Co$_2$PtTe$_4$ [No. 141], P on the Te site, on 1 of 16 sublattice sites by hybrid DFT (HSE06) → density of states within about 0.4 eV of the Fermi level 0.323 states/eV per atom
K$_2$S$_2$O$_5$(010) surface [No. 11], 9.2 Å thick layer by DFT-PBEsol → electron affinity 2.69 eV
Bi$_2$Se$_2$Te [No. 160], nanosheet, thickness 1 layer by rVV10 → formation energy -0.25 eV per atom
θ-TaN, Lu on the Ta site, on 1 of 18 sublattice sites by hybrid DFT (HSE06) → substitution energy 1.80 eV
Ba$_3$Nb$_2$TiO$_9$ [No. 164] by DFT (r2SCAN) → formation energy -3.28 eV per atom
RuAl$_5$ [No. 140] by SevenNet-l3i5 (machine-learned potential) → shear modulus (Hill average) 28.75 GPa, Young's modulus (Hill average) 79.02 GPa, elastic constant C11 132.9 GPa, elastic constant C12 89.70 GPa, elastic constant C13 74.95 GPa, elastic constant C33 207.9 GPa
Sr$_2$OTe [No. 63], Br on the Te site, on 1 of 8 sublattice sites by DFT (r2SCAN) → substitution energy 0.63 eV
Cs$_4$Cu$_2$SbBi [No. 38] by MACE-MPA-0 (machine-learned potential) → bulk modulus 13 GPa
Sr$_3$Ni [No. 182] by r²SCAN+rVV10 (remark: doubtful: the average over energy may be far from the value at the Fermi level itself, and can even change the other way) → density of states within about 0.4 eV of the Fermi level 0.660 states/eV per atom
Cu$_2$HgSiS$_3$Se(010) surface [No. 8], 3.9 Å thick layer by HSE12s+SOC (remark: doubtful: it includes the strain energy of another functional's geometry) → surface energy 0.40 J/m²
Zr5Fe4Rh [P4/mmm], (101) surface, 9.3 Å film by hybrid DFT (HSE06) → theoretical band gap 0.00 eV
Hf$_3$Ge$_2$ [No. 127], Li on the Hf site (4-fold site), on 1 of 18 sublattice sites by DFT (r2SCAN) → lattice constant a 7.080 Å, lattice constant c 3.724 Å, mean distance from the doped site to its 4 nearest neighbours 2.754 Å, change in volume per atom -0.445 %
LaAuGa$_6$ [No. 123] by DFT (r2SCAN) → volume 19.7 Å³ per atom
Ag2CdSiS2Se2 [Fmm2], (110) surface, 11.3 Å film by PBEsol+D3 (remark: doubtful: it includes the strain energy of another functional's geometry) → surface energy 0.85 J/m²
NbMo$_5$Pt$_2$ [No. 115] by GAM → density of states within about 0.4 eV of the Fermi level 1.095 states/eV per atom
Li$_2$ZrF$_6$(10$\bar{1}$1) surface [No. 162], 6.3 Å thick layer by DFT (r2SCAN) → surface energy 0.43 J/m²
ZrAuGa(110) surface [No. 216], 13.2 Å thick layer by r²SCAN+SOC → theoretical band gap 0.00 eV
Li$_5$Tl$_2$ [No. 166], In on the Tl site, on 1 of 8 sublattice sites by DFT (r2SCAN) → substitution energy -0.19 eV
BaMgCuAs$_2$ [No. 119] by DFT (r2SCAN) → density of states within about 0.2 eV of the Fermi level 0.488 states/eV per atom
Ti$_5$Si$_3$ [No. 140], neutral C at an interstitial site, supercell size: 32 atoms by DFT (r2SCAN) → density of states within about 0.4 eV of the Fermi level 0.896 states/eV per atom
CdDyNi4 [F-43m], In incorporated on the Cd sublattice, 1 in 4 by DFT-PBEsol (remark: not the ground state) → substitution energy -0.51 eV
CdMgZn$_4$Te$_6$ [No. 8] by DFT (r2SCAN) → formation energy -0.63 eV per atom
Sc$_4$Au$_3$Sn [No. 166], Ge on the Sn site, on 1 of 4 sublattice sites by DFT (r2SCAN) → lattice constant a 4.773 Å, lattice constant c 24.45 Å, mean distance from the doped site to its 14 nearest neighbours 3.222 Å, change in volume per atom -1.472 %
chalcopyrite-type ZnSnSb$_2$, Mn on the Sn site, 25% Mn substitution by rMS-RPBEl (remark: doubtful: the moment doesn't fit the electron count, so bands are partly filled on this k-mesh) → theoretical gap between filled and empty levels 0.000 eV